First-principles data

- CdSmPd [P-62m]: DFT-PBEsol DOS near EF (about ±0.2 eV) 3.697 states/eV per atom, spin polarisation of the electronic states near the Fermi level 88.70 %, highest spin moment of any atom 5.460 μ_B
- Ge7C [P3m1]: DFT-PBEsol (remark: doubtful: the k-mesh, or the interpolation on it, may be too coarse) DOS near EF (about ±0.2 eV) 0.112 states/eV per atom
- ReSSe [P-3m1], under biaxial strain of +2% in the (0001) plane: r2SCAN+rVV10 DOS near EF (about ±0.2 eV) 0.702 states/eV per atom
- Au7Cu [C2/m]: DFT-PBEsol (remark: doubtful: the k-mesh, or the interpolation on it, may be too coarse) DOS near EF (about ±0.2 eV) 0.262 states/eV per atom
- Zr6BiSb [P-6m2]: DFT (LDA) (remark: doubtful: the average over energy may be far from the value at the Fermi level itself, and can even change the other way) DOS near EF (about ±0.2 eV) 1.211 states/eV per atom
- L12 YPt3 [Pm-3m]: PW91 DOS near EF (about ±0.2 eV) 0.688 states/eV per atom, avg. Fermi velocity vF 4.009 10⁵ m/s, polycrystalline shear modulus in the Voigt-Reuss-Hill approximation 70.83 GPa, aggregate Young's modulus Y (VRH) 186.5 GPa, elastic tensor component C11 238.8 GPa, elastic tensor component C12 135.0 GPa
- B2 NiAl: PBE+SOC DOS near EF (about ±0.2 eV) 0.430 states/eV per atom
- Cd3Zn5 [Pmm2], at 6 GPa: DFT-PBEsol DOS near EF (about ±0.2 eV) 0.242 states/eV per atom
- Ni3Sn2Bi2 [Cm], external pressure of 3 GPa: DFT-PBE DOS near EF (about ±0.2 eV) 0.486 states/eV per atom
- LiIrGa2 [Fm-3m], +3% biaxial strain in the (001) plane: DFT-r2SCAN DOS near EF (about ±0.2 eV) 0.362 states/eV per atom, avg. Fermi velocity vF 8.454 10⁵ m/s, average of the two in-plane principal stresses (tension taken as positive) 2.717 GPa
- Li2NbOsO6 [R3], under biaxial strain of +1.2% in the (0001) plane: DFT (LDA) DOS near EF (about ±0.2 eV) 0.568 states/eV per atom, elastic strain energy 1.541 meV/atom, average of the two in-plane principal stresses (tension taken as positive) 2.342 GPa
- AuAg2Sn3 [Fmm2], -3% uniaxial strain along [100], other dimensions held: DFT-PBE DOS near EF (about ±0.2 eV) 0.335 states/eV per atom